Simulation summary

Calculations on bond cleavage in gaseous GaCl$_{2}$(OCH$_{2}$CF$_{3}$)⁻ yielding GaCl(OCH$_{2}$CF$_{3}$)⁻ and a neutral Cl atom with ωB97M-V//ωB97X-D3(BJ) (remark: not checked against measurements) yield a dissociation energy at 0 K of 2.89 eV.
Calculations on a system of two uncharged He atoms in free space (lowest electronic state found, classical scattering by the repulsive part of the potential, by centre-of-mass energy) with scalar-relativistic Hartree-Fock (remark: the same calculation in r2SCAN missed its lab check on noble gases' repulsion below 80 eV) yield a diffusion cross section at 100 eV of 0.310 Å² and a diffusion cross section at 300 eV of 0.0826 Å².
Calculations on the Ta interstitial ($\mathrm{Ta_{i}}$) in monoclinic HfO$_{2}$ [P2$_{1}$/c] (net spin 0 μB at charge +5 and 1 μB at charge +4) with DD-r²SCAN (remark: the same atoms are lower as another defect; an unsure charge correction; the host also self-traps holes; such values missed their lab check) yield an emission FWHM at 0 K for hole capture in charge state +4 of 0.51 eV.
With transition-state theory on RPBE//r²SCAN+rVV10, we obtain for the reaction SiHCl3(g) → SiHCl2* + Cl* (dissociative adsorption) at the two atoms of one dimer (bare Ge and bare Ge) on otherwise H-covered Ge(001)-2×1 (2.56 nm² cell) (remark: r2SCAN+rVV10 missed its lab check on barriers) a log10 of the gas-surface reaction rate in s⁻¹ per free site at a reactant gas pressure of 1 Torr and 300 °C of -5.5, a log10 of the gas-surface reaction rate in s⁻¹ per free site at a reactant gas pressure of 1 Torr and 400 °C of -4.6 and a log10 of the gas-surface reaction rate in s⁻¹ per free site at a reactant gas pressure of 1 Torr and 500 °C of -3.8.
Calculations on a single W adatom at a square-microfacet (A-type) step on the Pt(111) surface with transition-state theory on PBEsol (remark: the same calculation in r2SCAN+rVV10 missed its lab check on barriers; the adatom is metastable, as it's lower once it enters or rearranges the surface; the prefactor is assumed, and may be tenfold off; only a scale, as the barrier is under 3 kT) yield an exchange-mediated step-descent rate per path, 25 °C of 2.2e+11 s⁻¹, an exchange-mediated step-descent rate per path, 100 °C of 4e+11 s⁻¹, an exchange-mediated step-descent rate per path, 250 °C of 7.8e+11 s⁻¹ and an exchange-mediated step-descent rate per path, 400 °C of 1.1e+12 s⁻¹.
With rev-vdW-DF2, we obtain for scission of surface-bound (CH3)2NNH2 into surface-bound N(CH3)2 and NH2 on the N/Ti termination of TiN(100) (remark: this method missed its lab check) an activation barrier relative to the adsorbed reactant of 0.41 eV and an apparent activation barrier, referenced to the gas-phase reactant of -0.74 eV.
Calculations on the cleavage of the Si–N bond of the silicon nitride cluster model Si(NH$_{2}$)$_{3}$-N(SiH$_{3}$)$_{2}$ by HCl in aqueous solution (3 further explicit waters, etchant at 1 mol/L, its parts already together, direct path with no adduct) with PBE0-D3(BJ)/SMD//B3LYP-D4 (remark: this method missed its lab check; probably overstates the barrier, as another protonated group would leave first; ωB97M-V's Si-N barriers are far below those from measured etch rates) yield a Δ‡G at 25 °C (greatest increase from the reactants or any preceding local minimum, counting those off the path) of 162.6 kJ/mol and a decadic logarithm of the Eyring–Polanyi rate per bond in s⁻¹ at 25 °C with the pre-formed etchant complex at 1 mol dm⁻³ of -15.7.
Calculations on tetragonal P42/nmc Hf$_{0.5}$Zr$_{0.5}$O$_{2}$ with Sm substituting 18.8% of the cation sites and charge-compensating vacancies on 4.69% of the O sites (stress-free, one quasi-random Hf13Zr13Sm6O61 cell) with r2SCAN (remark: the same calculation in r2SCAN+rVV10 missed its lab check; the tetragonal cell is distorted, and is tetragonal only on average; nearer to cubic than to tetragonal) yield a direction-averaged clamped-strain static permittivity of 32.6, a minimum principal value of the static relative permittivity tensor at fixed strain of 27.7, an intermediate principal clamped static permittivity ε^S of 33.1 and a maximum principal static dielectric constant, strain-clamped of 37.1.
With transition-state theory on HSE06-D3(BJ)//r²SCAN+rVV10, we obtain for the reaction O-H* + MoOCl4 → O-MoOCl3* + HCl at a full inhibitor layer of bis(dimethylamino)dimethylsilane (bound by SiMe2(NMe2)2 + H* → SiC4H12N* + C2H7N; 2.1 per nm²), less one molecule per cell, on amorphous SiO$_{2}$ with 4.1 OH per 100 Å² of surface (1.45 nm² cell, gas at 10 Pa) (remark: not checked against measurements; its electronic state is in doubt; one patch of a glass that a learned potential made; the reference layer relaxed to a lower form; the slab has a lower form; with estimated vibrations) a log10(k_−1/s⁻¹) for the reverse step at 400 °C of 8.4 and a log10 of the reactive sticking coefficient at 400 °C of -5.6.
With r²SCAN-D4//ωB97X-D3(BJ) (ωB97X-V for some structures), we obtain for the reactant complex of the gas-phase reaction Ru(C6H6) + Si(OH)4 → RuH(OSi(OH)3)(C6H6) (triplet; second reactant: a molecular model of a silanol, in a model with no Si-H; surface modeled: silica) (remark: not checked against measurements) a ΔH(298 K) relative to separated reactants of -83.6 kJ/mol.
With rev-vdW-DF2, we obtain for SiClN(C(CH$_{3}$)(NCH(CH$_{3}$)$_{2}$))(CH(CH$_{3}$)$_{2}$)* → SiN(C(CH$_{3}$)(NCH(CH$_{3}$)$_{2}$))(CH(CH$_{3}$)$_{2}$)* + Cl* on the Co/Si-terminated CoSi(100) surface (remark: this method missed its lab check) an activation barrier relative to the adsorbed reactant of 0.32 eV.
With r²SCAN-D4//ωB97X-D3(BJ), we obtain for the BBr(SH)⁺ + Br + 2e⁻ channel in electron ionization of gaseous BBr$_{2}$(SH) (remark: not checked against measurements) a thermodynamic threshold (T = 0 K) of 11.36 eV.